{"formula": "amorphous indium-zinc oxide (2:1 In:Zn)", "case": "In atom (neighbours O at 2.08, 2.11, 2.17, 2.25 and 2.35 Å; H at 1.81 Å; nearest metal Zn at 3.03 Å; 1.81 Å from the defect) at interstitial H (charge -1; as H on metal; nearest metals In at 1.8 Å, In at 1.8 Å, In at 3.2 Å, In at 3.5 Å and In at 3.6 Å)", "xc": "DFT (r2SCAN)", "remark": "such values missed their lab check, which had only other elements; a learned potential made the glass; usually not the lowest form at this charge; includes a lasting rearrangement of the glass; the sign means little, as η is near 1", "quadrupole coupling constant C_Q of ¹¹⁵In [MHz]": 161, "quadrupole asymmetry parameter η": 0.91}